Computed values

We ran optB88-vdW//rev-vdW-DF2 on atomic Mo adsorbed on Mo(110) (remark: the same calculation in rev-vdW-DF2 missed its lab check) and found that its formation energy with solid elemental Mo as reference is 1.03 eV. We ran optB88-vdW//rev-vdW-DF2 on CH3C(CH)CHC(CH3)CH2O adsorbed on Ru(0001) (remark: the same calculation in rev-vdW-DF2 missed its lab check) and found that its formation energy relative to CH4(g), H2O(g) and H2(g) is 4.62 eV. When an interstitial O2 molecule in amorphous InGaZnO4 of low density (5.53 g/cm³) (at a site beside a void where it rests at charge 0 as a triplet O2 molecule, with O bonded to no metal, and O bonded to Zn at 2.28 Å, Fermi level at the conduction band minimum, against O2 gas) is calculated with HSE06 hybrid DFT (remark: a learned potential made the glass; not checked against measurements, and a related check on crystals missed; without dispersion; one site in one model), the formation energy in charge state 0 is 0.59 eV, the formation energy in charge state -1 is -0.20 eV and the formation energy in charge state -2 is -0.33 eV.